First-principles data

Calculations on Ba$_3$As$_2$S$_8$ (P-3m1, No. 164) with mBJ yield a m$_h$* (harmonic average over directions) of 0.946 m_0 and a median energy of optical excitations of 6.923 eV.

Calculations on CaIrO3-type MgGeO$_3$ (+1% biaxial strain in the (001) plane, other dimensions held) with DFT-PBEsol (remark: doubtful) yield a m$_h$* (harmonic average over directions) of 1.686 m_0.